Calculated properties

According to LDA+SOC, trigonal MgSc₂GeO₆ (#164) (+0.8% equibiaxial strain in (0001)) has a cell volume per atom of 11.3 Å3/atom.

According to r²SCAN, Fe2Rh6Al3Ga (I4mm) has a magnetic moment of 0.73 μB per atom.

At the PET-OMAD-S (machine-learned potential) level, orthorhombic Al₄PAs₂Sb (#25) shows a G_VRH of 34.53 GPa, a polycrystalline Young's modulus (Hill) of 88.10 GPa, a Voigt-Reuss-Hill Poisson ratio ν_VRH of 0.276, a calculated Vickers hardness (empirical relation) of 5.213 GPa, a v_L (polycrystal) of 5.558 km s⁻¹ and a polycrystalline transverse sound velocity of 3.092 km s⁻¹.

At the PBEsol+SOC level, Rb2CrF5 (P4/mmm) (+4.5% biaxial strain in the (001) plane) shows a largest atomic spin magnetic moment of 2.769 μ_B and a largest magnitude of the atomic orbital moment μ_L of 0.032 μ_B.

At the r²SCAN level, tetragonal YScAs (#129) (remark: doubtful: two programs disagree under PBEsol) shows a ρ × λ parallel to the c axis of 89.15 10⁻¹⁶ Ω m².

At the PET-OMAD-S (machine-learned potential) level, tetragonal ScHf₂Pt₃ (#123) shows a cell volume per atom of 17.8 Å3/atom.

At the PET-MAD-S 1.6 (machine-learned potential) level, Ba2LuPO6 (Fm-3m) (+1.6% biaxial strain in the (001) plane) (remark: without LO-TO splitting) shows a highest phonon wavenumber at q = 0 (without LO–TO splitting) of 742 cm⁻¹.

At the r²SCAN level, MgRuAgSi (F-43m) shows a cell volume per atom of 14.5 Å3/atom.